Computed values

According to vdW-DF2, a (110) surface slab of cerium dicarbide (CeC2) (about 10 Å thick, with Sr for the outermost Ce) has an E_vac − E_F of 2.59 eV.

According to SOGGA, a Fe2USi2(1 0 0) slab (#139) (7.8 Å film) (remark: doubtful) has an E_vac − E_F of 4.35 eV.

According to HISS+SOC, a SnCa4P(1 0 1) slab (#123) (4.1 Å film) has an E_vac − E_F of 2.26 eV.

According to DFT-PBEsol, a Sn3NiPd2La3(10-10) slab (#189) (6.6 Å film) has an E_vac − E_F of 2.73 eV.

At the vdW-DF-C09 level, an Al4RuMo(1 0 0) slab (#65) (4.5 Å film) shows an E_vac − E_F of 4.30 eV.

According to DFT (r2SCAN), a SnRh4Sc5(1 1 0) slab (#123) (8.9 Å film) has an E_vac − E_F of 3.89 eV.

At the HISS level, the (10-10) surface of Mn2Fe3Al4 (P-3m1) (7.1 Å film) (remark: doubtful) shows an E_vac − E_F of 3.88 eV.

According to DFT-PBEsol, an AuFeSb4(1 1 0) slab (#10) (12.5 Å film) has an E_vac − E_F of 4.63 eV.